{"compound": "Sr2CeIrO6 (strontium cerium iridium oxide)", "space_group": "P21/c, #14", "system": "(010) surface, 8.8 Å thick film", "method": "PBEsol", "mean distance to the nearest neighbour [Å]": 2.085, "distance between the film's outermost nuclei [Å]": 7.711, "shortest distance between two atoms [Å]": 1.859}
{"compound": "wolframite-type MgWO4", "space_group": "P2/c", "system": "(001) surface, 4.9 Å film", "method": "PBEsol", "mean distance to the nearest neighbour [Å]": 1.811, "distance between the film's outermost nuclei [Å]": 4.197, "shortest distance between two atoms [Å]": 1.777}
{"compound": "intermetallic ScPt2Zn", "space_group": "P4/mmm, #123", "system": "(110) surface, 4.7 Å thick film", "method": "r2SCAN", "mean distance to the nearest neighbour [Å]": 2.633, "distance between the film's outermost nuclei [Å]": 2.423, "shortest distance between two atoms [Å]": 2.617}
{"compound": "SrRhPdP2", "space_group": "I-4m2", "system": "(100) surface, 4.1 Å film", "method": "r2SCAN", "mean distance to the nearest neighbour [Å]": 2.451, "distance between the film's outermost nuclei [Å]": 2.475, "shortest distance between two atoms [Å]": 2.303}
{"compound": "NiBiO4", "space_group": "I41md", "system": "(100) surface, 10.0 Å film", "method": "r2SCAN", "mean distance to the nearest neighbour [Å]": 1.918, "distance between the film's outermost nuclei [Å]": 9.227, "shortest distance between two atoms [Å]": 1.834}
{"compound": "dinickel silicide (Ni2Si)", "space_group": "Pmmn, #59", "system": "(010) surface, 5.6 Å thick film", "method": "r2SCAN", "mean distance to the nearest neighbour [Å]": 2.306, "distance between the film's outermost nuclei [Å]": 4.001, "shortest distance between two atoms [Å]": 2.291}
{"compound": "Hf5CuZn4", "space_group": "P4/mmm", "system": "(101) surface, 9.5 Å film", "method": "r2SCAN", "mean distance to the nearest neighbour [Å]": 2.768, "distance between the film's outermost nuclei [Å]": 9.292, "shortest distance between two atoms [Å]": 2.697}
{"compound": "In2S2Se", "space_group": "C2/c, #15", "system": "(001) surface, 14.9 Å thick film", "method": "HSE06", "mean distance to the nearest neighbour [Å]": 2.553, "distance between the film's outermost nuclei [Å]": 12.37, "shortest distance between two atoms [Å]": 2.446}
{"compound": "Fe2Co5Si (iron cobalt silicide)", "space_group": "Pbam, #55", "system": "(100) surface, 7.2 Å thick film", "method": "r2SCAN", "mean distance to the nearest neighbour [Å]": 2.349, "distance between the film's outermost nuclei [Å]": 6.572, "shortest distance between two atoms [Å]": 2.319}
{"compound": "cesium hexafluoroplatinate(IV) (Cs2PtF6)", "space_group": "Fm-3m, #225", "system": "(110) surface, 9.5 Å thick film", "method": "r2SCAN", "mean distance to the nearest neighbour [Å]": 2.208, "distance between the film's outermost nuclei [Å]": 8.920, "shortest distance between two atoms [Å]": 1.948}
{"compound": "Bi2Sb2Se3Te3", "space_group": "P2/m, #10", "system": "nanosheet, 1-layer", "method": "HSE06+D3", "mean distance to the nearest neighbour [Å]": 2.898, "height between the outermost atoms [Å]": 7.629, "lattice constant a [Å]": 4.177, "lattice constant b [Å]": 7.221}
{"compound": "ULa2O6 (uranium lanthanum oxide)", "space_group": "P-3m1, #164", "system": "(11-20) surface, 3.9 Å thick film", "method": "HSE06", "mean distance to the nearest neighbour [Å]": 2.122, "distance between the film's outermost nuclei [Å]": 2.384, "shortest distance between two atoms [Å]": 1.958}